First-principles data

CsCo2VS6 [Cm]; HSE06; calculated band gap: 1.03 eV
Na3Ge2Cl7 [P1]; HSE06; calculated band gap: 4.57 eV
Cu2HgSiSe4 [I-42m, tetragonal]; r2SCAN; calculated band gap: 0.23 eV
TlTaSe2 [P63/mmc]; r2SCAN; calculated band gap: 0.00 eV
Na2Li(SH)3 [Cm, monoclinic]; HSE06; calculated band gap: 4.57 eV
BiCd2As3Cl4 [Pm, monoclinic]; r2SCAN+D4; calculated band gap: 0.99 eV
Cs2SiP2 [Ibam], start: r²SCAN; GW (G₀W₀@r2SCAN); calculated band gap: 2.57 eV
ReAlSi [C2/m, monoclinic]; r2SCAN+rVV10; calculated band gap: 0.15 eV